DFT-r2SCAN run on TaAg₃ in Pm3̄m finished: electronic DOS in a window of about ±0.2 eV centered on the Fermi energy = 1.711 states/eV per atom, mean magnitude of the group velocity on the Fermi surface = 2.316 10⁵ m/s, elastic modulus C11 = 131.6 GPa, elastic modulus C12 = 139.3 GPa, elastic modulus C44 = 49.38 GPa
DFT-PBEsol run on AuTlSe₂ in I4̄m2 finished: electronic DOS in a window of about ±0.2 eV centered on the Fermi energy = 0.699 states/eV per atom, mean magnitude of the group velocity on the Fermi surface = 4.360 10⁵ m/s
DFT-PBE run on MnFe₃ in P4/mmm finished: electronic DOS in a window of about ±0.2 eV centered on the Fermi energy = 0.978 states/eV per atom, mean magnitude of the group velocity on the Fermi surface = 2.520 10⁵ m/s, spin polarization near the Fermi level = 43.23 %, largest on-site spin moment = 2.394 μB
MS2 run on ThRu₂Ge₂ in I4/mmm finished: electronic DOS in a window of about ±0.2 eV centered on the Fermi energy = 0.452 states/eV per atom
DFT (LDA) run on CaZrCo4Si4 in C2/m, -2.25% uniaxial strain along [010] (remark: doubtful: the average over energy may be far from the value at the Fermi level itself, and can even change the other way) finished: electronic DOS in a window of about ±0.2 eV centered on the Fermi energy = 0.551 states/eV per atom
LAK run on ordered W₀.₇₅Mo₀.₂₅C in Amm2, +2.25% [100] uniaxial strain finished: electronic DOS in a window of about ±0.2 eV centered on the Fermi energy = 0.139 states/eV per atom
DFT-PBEsol run on NdLaCl₄, free-standing 2D crystal finished: electronic DOS in a window of about ±0.2 eV centered on the Fermi energy = 0.950 states/eV per atom, spin polarization near the Fermi level = 77.94 %, largest on-site spin moment = 3.415 μB
optB88-vdW run on CoNiAl₂ in P2₁ finished: electronic DOS in a window of about ±0.2 eV centered on the Fermi energy = 0.746 states/eV per atom
DFT-r2SCAN run on Hf₃MoN₂ in Amm2 finished: electronic DOS in a window of about ±0.2 eV centered on the Fermi energy = 0.437 states/eV per atom
DFT-PBE run on W₇Cr in C2/m finished: electronic DOS in a window of about ±0.2 eV centered on the Fermi energy = 0.524 states/eV per atom
DFT-PBEsol run on VCoNiSi₆ in I4mm, +3% biaxial strain parallel to (001) finished: electronic DOS in a window of about ±0.2 eV centered on the Fermi energy = 0.380 states/eV per atom
SCAN run on Ti₂MoPt in Fm3̄m (remark: doubtful) finished: electronic DOS in a window of about ±0.2 eV centered on the Fermi energy = 0.263 states/eV per atom
DFT (LDA) run on Ge₂C₃ in R3m, -3% biaxial strain parallel to (0001) (remark: doubtful) finished: electronic DOS in a window of about ±0.2 eV centered on the Fermi energy = 0.145 states/eV per atom
DFT-PBEsol run on Au₃Se₂ in P4mm finished: electronic DOS in a window of about ±0.2 eV centered on the Fermi energy = 0.505 states/eV per atom
DFT (LDA) run on NiCu₂Al in R3̄m, +0.75% [0001] uniaxial strain finished: electronic DOS in a window of about ±0.2 eV centered on the Fermi energy = 0.604 states/eV per atom, mean magnitude of the group velocity on the Fermi surface = 4.434 10⁵ m/s
DFT (LDA) run on Ag₃Sb in Pm3̄m, pressure: 15 GPa finished: electronic DOS in a window of about ±0.2 eV centered on the Fermi energy = 0.266 states/eV per atom